DFT results

S-substituted monoclinic HfO2(-111) (0.8 S/nm² on O sites, starting from the bare surface), recoil ejection of Hf from the surface, kick along the outward normal to the Hf atom, which has 5 Hf-O and 1 Hf-S bonds to the surface and lies 1.13 Å below the highest atom, 1.31 nm² cell at 0 K, one trajectory after a recoil of 17.93 eV, the departing fragment being the kicked atoms with any ligands that hung on them, less any that have broken away; r²SCAN molecular dynamics; greatest force pulling the departing fragment back: 7.41 eV/Å; rise of the departing fragment at the greatest force: 2.58 Å
aluminum (111) (clean starting surface, added chlorine coverage 3.6 nm⁻²), recoil ejection of AlCl from the surface, kick along the outward normal to the group fragment of 1 Al and 1 Cl as a whole, which has 2 Al-Al and 2 Al-Cl bonds to the surface and whose Al lies 1.65 Å below the highest atom, 0.83 nm² cell at 0 K, one trajectory after a recoil of 2.249 eV, the departing fragment being the kicked atoms with any ligands that hung on them, less any that have broken away; r²SCAN molecular dynamics; greatest force pulling the departing fragment back: 2.12 eV/Å; rise of the departing fragment at the greatest force: 1.07 Å